First-principles data

[rVV10] I4RbSTa (space group C2): enthalpy of formation = -1.17 eV/atom
[r2SCAN meta-GGA] Ag7Ni (space group Fm-3m): length of lattice vector a = 8.067 Å, calculated density = 10.30 g/cm3, mean nearest-neighbour distance = 2.852 Å